Simulation summary

Q: What does PBEsol+D3 give for Na2Mg2AsP (P-4m2)?
A: The calculated direct band gap is 1.204 eV.

Q: What does DD-r2SCANH give for BaBe2MgB2O6F2 (P-3)?
A: The calculated direct band gap is 10.24 eV.

Q: What does mBJ give for Cu1 O7 Sc1 V2 (#5)?
A: The calculated direct band gap is 0.833 eV.

Q: What does HSE06 give for Be4 Mg1 Te5 (#119) (cell parameters taken from Be4CdTe5)?
A: The calculated direct band gap is 2.818 eV, the mh* (harmonic average over directions) is 0.377 m_0 and the 50th-percentile optical transition energy is 5.943 eV.

Q: What does rev-vdW-DF2 give for ZrPt2S6 (C2/m)?
A: The calculated direct band gap is 0.967 eV.

Task: estimate the HSE06 result for Zr2TiHfS8 (P-3m1).
Answer: calculated direct band gap 1.308 eV

Task: estimate the PBEsol result for Ca1 Nb1 O6 V1 (#8).
Answer: calculated direct band gap 2.595 eV

Task: estimate the revPBE0 result for aluminum telluride (#109) (+3.6% uniaxial deformation along [110]).
Answer: calculated direct band gap 3.189 eV
In the lab, unstrained Al2Te3 (hexagonal, P63mc) shows a band gap of 2.2 eV.

Task: estimate the LDA result for Al2 N1 P1 (#8).
Answer: calculated direct band gap 0.644 eV

Q: What does revPBE0 give for ordered In0.2Ga0.8P (#8)?
A: The calculated direct band gap is 3.031 eV.

Q: What does rev-vdW-DF2 give for Cr1 Se4 Te2 W2 (#156) (pressurized to 4 GPa)?
A: The calculated direct band gap is 0.741 eV.

Q: What does evGW@r2SCAN give for mercurous iodide (#139) (pressurized to 2 GPa)?
A: The calculated direct band gap is 2.986 eV.